r²SCAN predicts that Ca2TiSiSe2O12 [C2] has a ΔH_mix relative to CaTiSeO6 (P312) and CaSiSeO6 (P312) of 5.695 meV atom⁻¹.